{"formula": "orthorhombic Y₄Sb₃Te", "sg": "Pmmm", "xc": "r²SCAN+rVV10", "permittivity at 633 nm (ε1)": 9.8, "permittivity at 633 nm (ε2)": 7.8}
{"formula": "Ca3Ag2Zn4", "sg": "C2/m", "xc": "r²SCAN", "permittivity at 633 nm (ε1)": -13, "permittivity at 633 nm (ε2)": 7.2}
{"formula": "orthorhombic MoW₂Nb₃", "sg": "Cmmm", "xc": "r²SCAN", "permittivity at 633 nm (ε1)": -4.3, "permittivity at 633 nm (ε2)": 19}
{"formula": "β-Pd₃Mg", "sg": "Pm3̄m", "xc": "r²SCAN", "permittivity at 633 nm (ε1)": -4.8, "permittivity at 633 nm (ε2)": 16}
{"formula": "orthorhombic SnBa₃Br₂", "sg": "Immm", "xc": "r²SCAN+rVV10", "permittivity at 633 nm (ε1)": 4.3, "permittivity at 633 nm (ε2)": 5.3}
{"formula": "orthorhombic Pd₂RhLa₂", "sg": "Amm2", "xc": "r²SCAN", "permittivity at 633 nm (ε1)": 3.1, "permittivity at 633 nm (ε2)": 17}
{"formula": "tetragonal In₇AgCa₂", "sg": "P4̄m2", "xc": "r²SCAN", "permittivity at 633 nm (ε1)": -3.1, "permittivity at 633 nm (ε2)": 32}
{"formula": "orthorhombic PtBa₄Si₃", "sg": "Pmm2", "xc": "r²SCAN", "permittivity at 633 nm (ε1)": 4.7, "permittivity at 633 nm (ε2)": 11}